Calculated properties

As2MnO4 (space group P4_2/mbc) by r²SCAN+U → ρ_calc 4.20 g cm⁻³, energy above the lowest-energy combination of other phases 18 meV atom⁻¹
GdNi3 (space group P3m1) by r²SCAN → ρ_calc 9.70 g cm⁻³, energy above the lowest-energy combination of other phases 35 meV atom⁻¹, E_coh 4.78 eV per atom, density of states at the Fermi level 0.80 per eV per atom
In6IrLi5Pd4 (space group F-43m) by r²SCAN+rVV10 → ρ_calc 8.45 g cm⁻³, energy above the lowest-energy combination of other phases 27 meV atom⁻¹, E_coh 3.58 eV per atom, density of states at the Fermi level 0.35 per eV per atom
NiAs2O4 (space group P42/mbc) by r²SCAN+U → ρ_calc 4.70 g cm⁻³, energy above the lowest-energy combination of other phases -40 meV atom⁻¹
GaTb2Tc3 (space group R-3m) by r²SCAN → ρ_calc 10.33 g cm⁻³, energy above the lowest-energy combination of other phases -35 meV atom⁻¹, density of states at the Fermi level 0.59 per eV per atom
As8GaO32Sc7 (space group C2/m) by r²SCAN → ρ_calc 4.13 g cm⁻³, energy above the lowest-energy combination of other phases 41 meV atom⁻¹, E_coh 5.35 eV per atom
FeGeIrRh (space group I-4m2) by r²SCAN → ρ_calc 12.90 g cm⁻³, energy above the lowest-energy combination of other phases 87 meV atom⁻¹, E_coh 5.57 eV per atom, density of states at the Fermi level 0.26 per eV per atom
AgSe6Ti3 (space group P-31m) by HSEsol → ρ_calc 5.59 g cm⁻³, energy above the lowest-energy combination of other phases 27 meV atom⁻¹